At the PBEsol ΔSCF on r²SCAN+rVV10 geometries level, a Mo atom (in C5MoO5; bonded to 3 C and 2 O, and to 3 Ir of the surface) of reacted Mo(CO)6 (split into C5MoO5 (on Ir and O) and CO (on Ir)) on Ir(111), with a quarter layer of O in fcc hollows (2×2) (coverage 0.98 per nm²) (remark: its lab check passed, but had no case like this; its calibration, in a metal, may not carry over; other products may be lower; less sure for a transition metal in a compound) shows a Mo 3d5/2 core-level binding energy (CLBE, Fermi-level reference, aligned to one measured peak) of 228.21 eV.
At the DD-PBE0 on r²SCAN geometries level, an additional molybdenum atom in an amorphous SiOCN matrix containing 11% hydrogen (charge state 0, averaged over cells) (remark: not checked against measurements; the glass is a bond-switching model; a lower path may be missing; an electronic state is unsure) shows a barrier to diffuse 10 Å from its lowest-energy site of 3.05 eV.
At the PBEsol (partly with r²SCAN force constants) + T-matrix and Boltzmann transport level, the point defect Se$_{\mathrm{C}}$ in zinc-blende carborundum (defect charge +2, carrier-phonon scattering not included) (remark: the same calculation in r2SCAN missed its lab check on dopants that give free carriers; the defect's scattering is probably a little low; may not be converged in the phonon mesh) shows a lattice thermal conductivity at 300 K for a defect concentration of 1 × 10¹⁷ cm⁻³ of 479 W/m·K, a κ$_{lat}$(300 K) at a defect concentration of 1×10¹⁸ cm⁻³ of 455 W/m·K, a lattice thermal conductivity (LTC) with 1 × 10^19 defects/cm^3 at T = 300 K of 358 W/m·K and a lattice thermal conductivity at 300 K for a defect concentration of 1 × 10²⁰ cm⁻³ of 191 W/m·K.
At the DFT-PBEsol level, wz-ZnO:Li,B with 16.7% Li and 16.7% B as percentages of all cation sites (cell and ions relaxed to zero stress, one Zn$_{32}$Li$_{8}$B$_{8}$O$_{48}$ SQS cell, single ferroelectric domain) (remark: the same calculation in r2SCAN+rVV10 missed its lab check) shows a piezoelectric strain coefficient d$_{33}$ of 13.7 pm/V, a piezoelectric strain coefficient d$_{31}$ of -5.9 pm/V, a piezoelectric strain coefficient d$_{15}$ of -9.0 pm/V and a substrate-clamped piezoelectric response d33,f along c of 8.12 pm/V.
According to ωB97M-V//ωB97X-D3(BJ), the gas-phase dissociation SiF3(OPh)⁻ → SiF3 + OPh⁻ (remark: not checked against measurements; the ion is at best metastable) has a dissociation energy (T = 0 K) of 2.04 eV.
At the r²SCAN ΔSCF level, an O atom (neighbours In at 2.14 Å (which has 6 O), In at 2.15 Å (4 O), In at 2.22 Å (6 O); 2.65 Å from the defect) at interstitial H (charge -1; as H on metal; nearest metals Zn at 1.7 Å, In at 1.8 Å, Zn at 3.0 Å, In at 3.2 Å and In at 3.3 Å) in amorphous oxide of In and Zn in the atomic ratio 2:1 (remark: not checked against measurements; a learned potential made the glass; usually not the lowest form at this charge; without the cell's charged background, about 0.2 eV higher per unit of positive charge) shows an O 1s core-level binding energy shift relative to the O average in the defect-free film of 0.03 eV.
At the harmonic transition-state theory on r²SCAN+rVV10//rev-vdW-DF2 level, the elementary step cyclo[CH(SiH)CHCHCHCH]* → C5H5* + SiH* on hexagonal MoSi$_{2}$(10$\bar{1}$1) (Si termination) (remark: the same calculation in rev-vdW-DF2 missed its lab check on barriers) shows a log10 of the forward rate constant in s⁻¹ at 200 °C of 4.5, a log10 of the forward rate constant in s⁻¹ at 300 °C of 6.2, a log10 of the forward rate constant in s⁻¹ at 400 °C of 7.3 and a log10 k$_{b}$ (s⁻¹ per site, unit coverages) at 300 °C of 7.8.
According to rev-vdW-DF2, SiHOC(CH$_{3}$)(CHC(CH$_{3}$)(O))* → acac* + SiH* on Ru(10$\bar{1}$1) (acac: acetylacetonate) has a r(O···Si) of the scissile bond in the transition structure of 2.37 Å, an imaginary frequency of the transition state (magnitude, rigid slab) of 88 cm^-1, a net adsorbate charge at the transition state from Bader analysis of -0.53 e and a ΔE$_{ZPE}$‡ for the forward reaction of -0.03 eV.
According to r²SCAN+rVV10, AlN (wurtzite), B content 4.17% of cation sites (biaxially strained (+2%) (0001) film, single Al$_{46}$B$_{2}$N$_{48}$ SQS, coherent polarization reversal through the layered hexagonal phase) has a ferroelectric polarization P$_{s}$ along c, half of the total reversal 2P_s of 127.8 μC/cm2, a mean displacement of the anion sublattice relative to the cation sublattice of 1.105 Å and an effective charge per anion over the polarization reversal path of -3.02 e.
According to r²SCAN ΔSCF on r²SCAN+rVV10 geometries, a surface O atom (bonded to H and Si, and to Ta of the adsorbate; level with the adsorbate-free surface's top heavy atom) beside the adsorbed product of the step O-TaCl4* + SiH4 → O-TaHCl3* + SiH3Cl (earlier: TaCl5 binds at O-H and loses Cl as HCl) on SiO$_{2}$(101) (α-cristobalite, single SiOH: 4.9 nm⁻²) (adsorbed at an areal density of 0.61/nm²) (remark: its lab check passed, but had no case like this; the product may have lower forms) has a binding energy E$_{b}$ of the oxygen 1s level with respect to the vacuum level of the surface without adsorbates (calibrated to one measured line) of 539.42 eV, a binding energy offset of the oxygen 1s photoemission peak from the substrate's own peak of 1.45 eV, an O 1s initial-state shift vs. the substrate line of 1.34 eV and an O 1s final-state shift vs. the substrate line of 0.11 eV.
According to PBE0-D3(BJ)//ωB97X-D3(BJ), dissociative electron attachment to gas-phase ReO$_{2}$Cl yielding ReO$_{2}$⁻ + Cl (remark: not checked against measurements) has a thermochemical threshold at 0 K of 2.31 eV.
According to RPBE, Ca on Si's site paired with one Si vacancy in CaSi$_{2}$ (calcium disilicide) [R$\bar{3}$m, no. 166] (remark: the same calculation in r2SCAN missed its lab check on diffusion in compounds; a lower path may exist; may not be converged with the cell's size) has an E$_{m}$ along c of 3.99 eV and an E$_{a}$ of diffusion along [001], formation energy included, stoichiometric material at 300 °C of 6.43 eV.
According to PBEsol on rescaled r²SCAN geometries, a free-standing 0.68 nm thick (110) film of WSi$_{2}$ (tungsten silicide) [I4/mmm, no. 139] (3 layers of atoms, upper face decorated with ordered chlorine adatoms at an areal density of 5.6 nm⁻²) (remark: not checked against measurements) has an adsorption energy per Cl atom relative to ½ Cl$_{2}$ (negative = bound, no ZPE) of -2.11 eV.
According to HSE06 (relaxed in HSE06), O at an interstitial site in amorphous InGaZnO$_{4}$ formed by cooling at 270 K/ps (where, in charge state 0, a peroxide bond joins an O lying 1.94 and 1.98 Å from two Zn atoms to an O lying 1.93 Å from Zn and 2.15 Å from In) (remark: a learned potential made the glass; not checked against measurements, and a related check on crystals missed; the RPA puts such levels lower in energy; one site in one model) has a (0/2-) transition level below the conduction band of 0.73 eV.
At the DFT-r2SCAN level, a vacancy of Hf in HfO2 [Pca21] (net spin 1 μB at charge -3 and 0 μB at charge -4, in a metastable form at charge -4) (remark: one charge is never the lowest (negative U); such values missed their lab check) shows an emission bandwidth at 0 K for electron capture by a center of charge -3 of 0.58 eV.
According to DFT-r2SCAN, an O atom (bonded to 1 In, 1 Ga and 1 Zn; 2.91 Å from the defect) at an O vacancy holding one H (charge -1; as H on metal; the missing O was bonded to 1 Ga and 2 Zn; nearest metals Zn at 1.6 Å, Ga at 1.6 Å, Zn at 2.2 Å, Zn at 2.6 Å and In at 3.3 Å) in amorphous In-Ga-Zn oxide (In:Ga:Zn = 2:1:1) (remark: such values missed their lab check; a learned potential made the glass; the structure isn't a minimum in HSE06; it may ionize in a larger cell; metals trap two of the electrons, and in HSE06 such forms are almost never as stable as charge +1) has a C_Q(¹⁷O) of 4.34 MHz and a η$_{Q}$ of 0.59.
At the PBEsol on r²SCAN geometries level, the point defect Mo$_{\mathrm{i}}$ in NbC (columbium carbide) [Fm$\bar{3}$m, no. 225] (remark: not checked against measurements; the ideal crystal is unstable in this method) shows a dissolution energy of Mo, referenced to bulk Mo of 9.59 eV.
According to HSE06+rVV10 on r²SCAN+rVV10 geometries, one Na atom on free-standing monolayer 1H-MoS2 with three empty S columns about one ring (where it lands, in a periodic sheet of 75 atoms) has an absolute HOMO level on the vacuum scale, atom side of -5.55 eV and a lowest unoccupied eigenvalue aligned to the electrostatic vacuum potential on the atom's side of -4.60 eV.
According to r²SCAN+rVV10//rev-vdW-DF2, the reaction Me-amd* → CH3NC(CH3)NCH2* + H* on Al/Ni-terminated NiAl(110) (Me-amd: N,N'-dimethylacetamidinate) (remark: the same calculation in rev-vdW-DF2 missed its lab check) has an activation barrier relative to the adsorbed reactant of 0.94 eV.
At the harmonic transition-state theory on RPBE//rev-vdW-DF2 level, *CO$_{2}$ → *CO + *O over Mo(321) shows a log10 of the forward rate constant in s⁻¹ at 200 °C of 8.4, a log10 of the forward rate constant in s⁻¹ at 300 °C of 9.2, a log10 of the forward rate constant in s⁻¹ at 400 °C of 9.8, a log10 k$_{b}$ (s⁻¹ per site, unit coverages) at 300 °C of -2.6 and a log10 of the reaction probability per gas-surface collision at 300 °C of 0.0.
According to HSE06 ΔSCF on r²SCAN+rVV10 geometries, a Hf atom (in Cl3Hf; bonded to 3 Cl, and to Si of the surface) of the adsorbed product of the step Si-H* + HfCl4 → Si-HfCl3* + HCl on Si(110):H with a single H on every topmost Si atom (adsorbed at an areal density of 0.80/nm²) (remark: not checked against measurements; the product may have lower forms; less sure, as electrons probably drifted into a level that the hole pulls down; less sure for a transition metal in a compound) has a Hf 4f7/2 core-level shift with respect to Hf bound to 4 Cl atoms in gaseous HfCl$_{4}$ of -2.53 eV.
At the DFT-HSE06 level, an O vacancy with added 2 H near the interface of nitrided SiO2 on the polar faces of 4H-SiC (0.9 Å into the amorphous SiO2 from interface 1, the Si face, (0001), of 4H-SiC against nitrided SiO2) (remark: one site in one model; the passivant doesn't stay bonded at the defect; this method missed its lab check) shows an isotropic 29Si hyperfine parameter at the most spin-polarized atom in charge state +3 of -13.9 MHz.
At the LDA on r²SCAN geometries level, slip by 1/2[1-10] on (111) in GaSb (gallium(III) antimonide) [F$\bar{4}$3m, no. 216] (shuffle set, normal strain of −3% (negative = compressive), energies as enthalpies at that constant normal stress) (remark: not checked against measurements) shows an unstable stacking fault energy γ$_{usf}$ with in-plane relaxation also allowed of 780 mJ/m².
According to binary-encounter-Bethe (BEB) theory on Hartree-Fock orbitals with an ωB97M-V threshold, gaseous AlMe2(NiPr2) (name: (diisopropylamido)dimethylaluminium) (remark: not checked against measurements) has a maximum total ionisation cross section by electron impact of 27.0 Å² and an energy of the electron-impact ionisation cross-section maximum of 73 eV.
According to r²SCAN+rVV10, Sc-substituted GaN in the layered hexagonal phase, kept flat, with Sc at 45.8% cation-site occupancy (fully relaxed Ga$_{26}$Sc$_{22}$N$_{48}$ supercell, one special quasi-random structure) has a volume per cation of 23.99 Å^3 and a c/a lattice parameter ratio of 1.286.
At the r²SCAN on r²SCAN+rVV10 geometries level, one N2 molecule in amorphous AlN (at one cell's lowest site, centred 2.49 Å from the nearest atom of the undisturbed glass, closest contact N to Al 2.07 Å) (remark: not checked against measurements; a learned potential made the glass; for the intact gas, which may also react with the glass; the gas is partly an ion, which semilocal DFT favours) shows a ΔE$_{sol}$ (free gas → dissolved state, negative if exothermic) of 1.80 eV.
According to RPBE//rev-vdW-DF2, HCOOH* → CHOH* + O* on Rh(111) precovered with 6.0 Cl/nm² (surface cell area 1.01 nm²) has a reverse E$_{a}$ relative to isolated adsorbed products of 0.82 eV, a transition-state energy relative to the gas-phase reactant of 1.90 eV and a transition-state destabilisation relative to the clean surface, both energies referenced to the gas (positive = less stable) of 0.69 eV.
According to DFT-r2SCAN, an O vacancy near the interface of amorphous Al$_{2}$O$_{3}$ on cubic bixbyite In$_{2}$O$_{3}$(001) (0.1 Å into the bixbyite In2O3 from interface 2, total charge 0, reaction: the O vacancy + H2 → 2 H on its cations) (remark: one path at one site in one model; may include a change elsewhere in the stack; not checked against measurements) has a reaction energy, ΔE of -0.75 eV.
According to transition-state theory on ωB97M-V//r²SCAN+rVV10, the reaction [C4H10O3Si]H* + MoO2Cl2 → [C4H10O3Si]MoO2Cl* + HCl at a full inhibitor layer of butyltrihydroxysilane (bound by Si(nBu)(OH)3 + NH2* → SiC4H11O3* + NH3; 3.4 per nm²), less one molecule per cell, on a-Si$_{3}$N$_{4}$ with an areal density of 4.3 per nm² for NH$_{2}$ and 4.3 per nm² for NH (1.16 nm² periodic slab, gas held at 10 Pa) (remark: not checked against measurements; its edge-sharing tetrahedra may be unusually reactive; one patch of a glass that a learned potential made; the reference layer relaxed to a lower form; the slab has a lower form; with estimated vibrations) has a common logarithm of the forward reaction rate coefficient (per second, from the adsorbed state) at 400 °C of 3.4.
According to ωB97M-V/SMD//B3LYP-D4 with 12 explicit outer waters, the [Ca(NH$_{3}$)(OH)(H$_{2}$O)$_{5}$]⁺ cation in water (capped trigonal prismatic, singlet) has a total outer-water charge (IAO) of 0.10 e.
According to r²SCAN+rVV10//rev-vdW-DF2, Ti(CH$_{3}$)$_{2}$(ads) → Ti(CH$_{3}$)(ads) + CH$_{3}$(ads) on C54-phase TiSi$_{2}$(111) with Si termination (remark: this method puts whole depositions too far uphill) has a ΔE$_{r}$ (each adsorbed species calculated separately) of -0.41 eV.
According to HSE06 ΔSCF, an In atom (bonded to 6 O at 2.09 to 2.37 Å; 4.6 Å into the amorphous InGaZnO4 from the interface) in a stack of a-Al$_{2}$O$_{3}$ on a-InGaZnO$_{4}$ (remark: atoms' shifts narrowly missed their lab check; one small model of the interface) has an In 3d BE shift (reference: mean peak position inside the amorphous InGaZnO$_{4}$ film) of 0.24 eV.